Computed values

DFT (PBEsol) gives tetragonal P42/nmc ZrO2 with Ga substituting 12.5% of the cation sites and charge-compensating vacancies on 3.12% of the O sites (clamped to the polar phase's (111) plane at -2% biaxial strain, in its own lowest orientation, one quasi-random Zr28Ga4O62 cell) (remark: the same calculation in r2SCAN+rVV10 missed its lab check; the monoclinic phase is strongly distorted; the tetragonal cell is distorted, and is tetragonal only on average) an energy relative to the monoclinic film of -50.2 meV per formula unit.